Formula  Case  Method  Remark  Result
clean Cu(111)  dicarbonyl(cyclopentadienyl)(ethyl)ruthenium adsorbed on a full inhibitor layer of butanethiol (bound by BuSH → C4H9S* + ½ H2; 6.1 per nm²), 1.48 nm² supercell, gas pressure 10 Pa  transition-state theory on r2SCAN+rVV10  not checked against measurements; with estimated vibrations  log10(equilibrium coverage) of the molecularly adsorbed species at 250 °C, as a fraction of sites and with reactions neglected -11.1
clean TiN (100) facet  reaction InMe3 → InMe2* + Me* (InMe3 = trimethylindium) at a full inhibitor layer of aniline (bound by aniline → C6H6N* + ½ H2; 4.5 per nm²), less one molecule per cell,, 1.78 nm² surface unit cell  r2SCAN+rVV10  its electronic state is in doubt  reacting In···C separation at the transition state 2.43 angstrom; reacting In···Ti separation at the transition state 3.00 angstrom; reacting C···Ti separation at the transition state 2.34 angstrom
amorphous HfO2 with 6.7 OH per nm²  reaction C3H4F3S* → C3H3F3 + S* + H* at a full inhibitor layer of CF3C2H4SH (bound by CF3C2H4SH + OH* → C3H4SF3* + H2O; 3.3 per nm²), 1.19 nm² cell  transition-state theory on ωB97M-V//r2SCAN+rVV10  r2SCAN+rVV10 missed its lab check on layers' densities and losses; one patch of a glass that a learned potential made; with estimated vibrations  base-10 logarithm of the forward rate constant in s⁻¹ at 250 °C -7.4
amorphous RuO2 film on Ru(0001) bearing 3.8 OH/nm² (model of the native oxide on Ru)  reaction O-H* + MoO2Br2 → O-MoOBr2(OH)*, 1.57 nm² surface unit cell  RPBE//r2SCAN+rVV10  r2SCAN+rVV10 missed its lab check on barriers; a structure isn't fully relaxed; includes a change of the surface's moments; its electronic state is in doubt; one patch of a glass that a learned potential made; other bonds change too; the adsorbed molecule has a nearly broken bond  energy barrier with respect to the adsorbed state 1.47 eV
clean Ru(0001)  reaction [C6H17N2Si]* + HfCp2Me2 → Me* + [C6H17N2Si]Hf(C5H5)2Me* (HfCp2Me2 = bis(cyclopentadienyl)dimethylhafnium) at a full inhibitor layer of bis(dimethylamino)dimethylsilane (bound by SiMe2(NMe2)2 → SiC6H17N2* + ½ H2; 1.9 per nm²), less one molecule per cell,, 1.57 nm² surface unit cell  rev-vdW-DF2//r2SCAN+rVV10  not checked against measurements; from a constrained structure, not a true saddle  energy of the transition state with respect to the separated reactants 0.63 eV; energy barrier with respect to the adsorbed state 1.87 eV
bare NiSi(010), in the setting Pnma, whose b is the shortest axis  reaction Ru(EtCp)2 → Ru(EtCp)* + EtCp* (Ru(EtCp)2 = bis(ethylcyclopentadienyl)ruthenium) at a full inhibitor layer of aniline (bound by aniline → C6H6N* + H*; 2.7 per nm²), less one molecule per cell,, 1.13 nm² cell, gas at 10 Pa  transition-state theory on rev-vdW-DF2//r2SCAN+rVV10  not checked against measurements; crowded by its periodic images; from a constrained structure, not a true saddle; the slab has a lower form; with estimated vibrations  kB T² d ln k/dT for the reaction from the adsorbed state at 250 °C 1.34 eV; log10(k/s⁻¹) from the adsorbed state at 250 °C 0.2
Mo(110) + (2×1)-O(3-fold hollow) at θ = 1/2  reaction MoCl5 → MoCl4* + Cl* at a full inhibitor layer of aniline (bound by aniline → C6H6N* + ½ H2; 3.9 per nm²), less one molecule per cell,, 1.82 nm² surface unit cell  rev-vdW-DF2//r2SCAN+rVV10  not checked against measurements  energy change of reaction from isolated reactants to adsorbed products -1.54 eV
clean W(110)  methoxo(methyl)bis(methylcyclopentadienyl)hafnium adsorbed on a full inhibitor layer of butanethiol (bound by BuSH → C4H9S* + ½ H2; 6.1 per nm²), less one molecule per cell,, 1.48 nm² surface unit cell  transition-state theory on r2SCAN+rVV10  not checked against measurements; the reference layer relaxed to a lower form; with estimated vibrations  Arrhenius Ea for molecular desorption at 250 °C 0.61 eV; log₁₀ of the Arrhenius prefactor for desorption of the intact molecule, in s⁻¹, at 250 °C 18.8; log10 of the rate coefficient for molecular desorption in s⁻¹ at 150 °C 11.5; log10 of the rate coefficient for molecular desorption in s⁻¹ at 250 °C 12.9
W native oxide, modeled as a-WO3 with 4.1 OH/nm²  reaction O-H* + MoO2Cl2 → O-MoO2Cl* + HCl at a full inhibitor layer of butylphosphonic acid (bound by BuPO3H2 + OH* → PC4H10O3* + H2O; 1.4 per nm²), less one molecule per cell,, 1.46 nm² surface unit cell  ωB97M-V//r2SCAN+rVV10  not checked against measurements; a lower path may exist; from a constrained structure, not a true saddle; one patch of a glass that a learned potential made; the constraint may raise the top  energy of the transition state with respect to the separated reactants 0.00 eV; energy barrier with respect to the adsorbed state 0.73 eV; ΔETS = ETS(with inhibitor) − ETS(without inhibitor), best site on each surface 0.21 eV
clean Pt(111)  reaction [C4H10O3P]* + Ru(tmm)(CO)3 → [C4H10O3P]Ru(tmm)(CO)2* + CO (Ru(tmm)(CO)3 = tricarbonyl(trimethylenemethane)ruthenium) at a full inhibitor layer of butylphosphonic acid (bound by BuPO3H2 → PC4H10O3* + ½ H2; 4.8 per nm²), 1.67 nm² supercell, gas pressure 10 Pa  transition-state theory on rev-vdW-DF2//r2SCAN+rVV10  not checked against measurements; an unconfirmed saddle; with estimated vibrations  kB T² d ln k/dT for the reaction from the adsorbed state at 250 °C 1.64 eV; log10(k/s⁻¹) from the adsorbed state at 250 °C -4.0; common logarithm of the rate coefficient for the reverse process (per second) at 250 °C 10.8; log10 of the reactive uptake coefficient at 250 °C -19.7
Si0.5Ge0.5(100), with OH on each dimer's Si and H on its Ge, on alternate sides of the row  reaction Ge-H* + Hf(NMe2)4 → Ge-Hf(NMe2)3* + HNMe2 (Hf(NMe2)4 = tetrakis(dimethylamido)hafnium), 1.22 nm² cell  r2SCAN+rVV10  one random arrangement of the alloy  Hf-Ge distance of the bond formed in the reaction, in the product geometry 2.76 angstrom
amorphous SiO2 surface bearing 4.1 OH groups per nm²  reaction O-[C4H12NSi]* + Mo(NMe2)4 → O-Mo(NMe2)3* + [C4H12NSi]NMe2 (Mo(NMe2)4 = tetrakis(dimethylamido)molybdenum) at a full inhibitor layer of bis(dimethylamino)dimethylsilane (bound by SiMe2(NMe2)2 + H* → SiC4H12N* + C2H7N; 2.1 per nm²), 1.45 nm² surface unit cell  ωB97M-V//r2SCAN+rVV10  not checked against measurements; its electronic state is in doubt; one patch of a glass that a learned potential made; the slab has a lower form  energy change of reaction from isolated reactants to adsorbed products 0.64 eV
hydroxyl-covered hexagonal La2O3(0001) (OH coverage 10.0 nm⁻²)  reaction O-H* + MoO2Cl2 → O-MoOCl2(OH)*, 1.20 nm² surface unit cell  HSE06-D3(BJ)//r2SCAN+rVV10  not checked against measurements; other bonds change too; the slab has a lower form; the surface has many forms, and lower ones may exist  energy change of reaction from isolated reactants to adsorbed products -2.50 eV
bare cubic TaN(100), distorted  reaction C4H12NSi* + NH3 → C4H14N2Si + H* at a full inhibitor layer of bis(dimethylamino)dimethylsilane (bound by SiMe2(NMe2)2 → SiC4H12N* + C2H6N*; 1.3 per nm²), 1.54 nm² cell, gas at 10 Pa  transition-state theory on optB88-vdW//r2SCAN+rVV10  r2SCAN+rVV10 missed its lab check on layers' densities and losses; from a constrained structure, not a true saddle; its electronic state is in doubt; the ideal slab's distortion is peculiar to this cell; with estimated vibrations  log10 of the reactive uptake coefficient at 250 °C -19.4
clean Rh(111)  reaction HfCl4 → HfCl3* + Cl* at a full inhibitor layer of (dimethylamino)trimethylsilane (bound by SiMe3(NMe2) → SiC5H14N* + ½ H2; 2.0 per nm²), less one molecule per cell,, 0.99 nm² supercell, gas pressure 10 Pa  transition-state theory on rev-vdW-DF2//r2SCAN+rVV10  not checked against measurements; its electronic state is in doubt; r2SCAN+rVV10's magnetism here may be an artefact; the product can fall back, so it assumes a further step that takes 1 s; with estimated vibrations  base-10 logarithm of the per-site net rate in s⁻¹ at 150 °C, assuming no competing reactions 3.9; base-10 logarithm of the per-site net rate in s⁻¹ at 250 °C, assuming no competing reactions 3.5; base-10 logarithm of the per-site net rate in s⁻¹ at 350 °C, assuming no competing reactions 3.1
clean Co(0001)  H2 adsorbed on a full inhibitor layer of 3-hexyne (bound by hexyne → C6H9* + ½ H2; 3.4 per nm²), 1.47 nm² surface unit cell  rev-vdW-DF2//r2SCAN+rVV10  r2SCAN+rVV10 missed its lab check on layers' densities and losses  adsorption energy for molecular (undissociated) adsorption, negative if favourable -0.06 eV
amorphous InGaZnO4 surface bearing 6.9 OH groups per nm²  reaction O-H* + Hf(OtBu)4 → O-Hf(OtBu)3* + tBuOH (Hf(OtBu)4 = tetrakis(tert-butoxo)hafnium), 2.33 nm² surface unit cell  rev-vdW-DF2//r2SCAN+rVV10  r2SCAN+rVV10 missed its lab check on barriers; includes a rearrangement of the surface; one patch of a glass that a learned potential made; the adsorbed molecule has a nearly broken bond; the slab has a lower form  energy barrier with respect to the adsorbed state 0.19 eV
(2×1)-reconstructed Ge(100) with each dimer atom capped by a single H compared with amorphous SiO2 bearing 4.1 OH/nm²  initial uptake of RuO4 with no inhibitor, precursor supplied at 10 Pa  transition-state theory on HSE06-D3(BJ)//r2SCAN+rVV10 (no better than guessing on published processes)  r2SCAN+rVV10 missed its lab check on sticking probabilities; first steps on ideal surfaces, not a film's selectivity; one patch of a glass that a learned potential made; the limits are for a further step that takes 1 s or no time; the slab has a lower form; this approach missed its lab check on selectivity  log10(uptake rate on H-terminated Ge / uptake rate on SiO2) at 150 °C (lower bound) 13.3; log10(uptake rate on H-terminated Ge / uptake rate on SiO2) at 250 °C (lower bound) 11.6; log10(uptake rate on H-terminated Ge / uptake rate on SiO2) at 350 °C (lower bound) 10.3; upper limit of log10 selectivity (ratio of uptake rates) for H-terminated Ge over SiO2 at 150 °C 25.0; upper limit of log10 selectivity (ratio of uptake rates) for H-terminated Ge over SiO2 at 250 °C 23.3; upper limit of log10 selectivity (ratio of uptake rates) for H-terminated Ge over SiO2 at 350 °C 22.0